RPBE run on ruthenium diffusion along the Σ=5 (001) twist boundary of face-centred cubic Ir (remark: the same calculation in r2SCAN missed its lab check) finished: energy barrier for migration along [310] of the pair formed by Ru on an Ir site and an Ir vacancy = 1.45 eV, energy barrier for migration along [-130] of the pair formed by Ru on an Ir site and an Ir vacancy = 1.48 eV, energy barrier for Ru interstitial or interstitialcy migration along [310] = 0.94 eV, energy barrier for Ru interstitial or interstitialcy migration along [-130] = 0.94 eV
harmonic transition-state theory on rev-vdW-DF2 run on Cl elimination from Mo((CH₃)₃CN)2Cl₂* to Mo((CH₃)₃CN)2Cl* + Cl* on the Zn-covered (14.3 per nm²) (110) face of molybdenum, 1.75 nm² cell (remark: this method missed its lab check on clean surfaces' barriers; an adsorbed state may be short-lived; may be too fast, as any rise to the separated fragments isn't counted) finished: log₁₀ of the forward rate constant k_f (s⁻¹) at 200 °C = 12.3, log₁₀ of the forward rate constant k_f (s⁻¹) at 300 °C = 12.3, log₁₀ of the forward rate constant k_f (s⁻¹) at 400 °C = 12.3
ωB97M-V on a saddle from the learned potential OrbMol-v2 run on bimolecular gas-phase abstraction step F + SiH₂I₂ → SiHI₂ + HF (remark: not checked against measurements; DFT didn't confirm this saddle) finished: ΔE_el(TS) vs. isolated reactants for the S = 1/2 path = -1.0 kJ/mol
LAK on r²SCAN geometries run on amorphous oxide of In and Zn in the atomic ratio 1:2, In atom (bonded to 5 O; 3.69 Å from the defect) at an O vacancy (charge +2; the missing O was bonded to 3 Zn; nearest metals Zn at 2.1 Å, Zn at 2.2 Å, Zn at 2.8 Å, Zn at 2.8 Å and Zn at 3.2 Å) (remark: such values missed their lab check, which had only other elements; a learned potential made the glass) finished: nuclear quadrupole interaction constant C_Q(¹¹⁵In) = 291 MHz